Calculated properties

| Compound | Symmetry | Case | Theory | Remark | Result | experiment |
|---|---|---|---|---|---|---|
| gamma-SrRh2As2 | - | Sn(As) center, 1 in 10 | PBEsol | - | substitutional energy 0.5 eV | - |
| beta-indium sulfide | - | Ga(In) center (site 1 of 3), 1 in 16 | r2SCAN | - | calculated largest E_g near the Fermi energy 1.383 eV; calculated E_gap (HOMO-LUMO) 1.383 eV | undoped In2S3 (β, I41/amd): band gap 2.0 eV (direct) |
| YbNi2Si2 | Fmmm | - | MACE-MPA-0 (machine-learned potential) | - | average volume per atom 15 Å^3/atom | - |
| Ru4Rh3 | P63/m | (0001) surface, 10.7 Å film | HSE12 | doubtful: it includes the strain energy of another functional's geometry | surface energy σ 2.8 J m-2 | - |
| VHfTaC3 | I4mm | (110) surface, 4.4 Å film | HSE03 | - | calculated energy gap 0.0 eV | - |
| Co5Si3 | P63/mcm | Al(Co) center (8-fold site), 1 in 20 | r2SCAN | - | lattice parameter a 6.655 angstrom; c 4.649 angstrom; average bond length at the dopant site (8 nearest neighbors) 2.454 angstrom; relative change in volume per atom 1.934 % | - |
| TiPt5 | Cmmm | (100) surface, 3.9 Å film | TM | - | vacuum work function 5.3 eV | - |
| Ba4PdCuZn2 | P-6m2 | Mg substituting for Zn (next to 3 Pd), 1 in 8 | MACE-MPA-0 (machine-learned potential) | - | substitutional energy 0.3 eV | - |
| TaNbW2Ru4Co8 | I4mm | - | SevenNet-0 (machine-learned potential) | - | average volume per atom 13 Å^3/atom | - |
| CsAsH2 | Cm | (010) surface, 5.9 Å film | PBEsol | - | calculated smallest valence-to-conduction band gap at the same k-point 1.915 eV | - |
| CoIn5 | I4/mcm | (100) surface, 6.9 Å film | WC | - | DOS within ~0.4 eV of E_F 0.709 states/eV per atom | - |
| Heusler TiCu2Al | - | Re(Cu) center, 6.25% Re | r2SCAN | - | DOS within ~0.4 eV of E_F 0.398 states/eV per atom | - |
| Sr2GaSbP | P21/m | (010) surface, 6.6 Å film | MACE-MPA-0 (machine-learned potential) | - | surface energy σ 0.6 J m-2 | - |
| Sr3Au2Ga4 | C2/m | - | PBEsol | - | average volume per atom 24 Å^3/atom | - |
| PdNi5Se8 | I-4m2 | neutral Vac(Ni) center (4-fold site), 28-atom cell | PBEsol | - | DOS within ~0.4 eV of E_F 0.563 states/eV per atom | - |
| NbRhCoGa | F-43m | (110) surface, 8.6 Å film | r2SCAN | - | DOS within ~0.2 eV of E_F 0.469 states/eV per atom; electron spin polarization in an energy window around E_F 7.36 %; highest spin magnetic moment among all atomic sites 1.478 μB | - |